Calculated properties

formula  space group  case  theory  remark  result
Ba2WO5  Pnma  Ti substituting for W, 1 in 4  r2SCAN+D3(BJ)-ATM  -  net spin moment of the cell 2 μB; largest spin moment on one atom 0.706 μB
Fr2TaOCl5  I4mm  (100) surface, 3.5 Å film  HSE  -  surface energy 0.10 J/m²
IrCo2Al(110)  P4/mmm  5.5 Å film  HSE  -  largest spin moment on one atom 1.969 μB
FrYPo2  P63/mmc  neutral H interstitial, 32-atom cell  HSE  doubtful  net spin moment of the cell 0.500 μB; largest spin moment on one atom 0.081 μB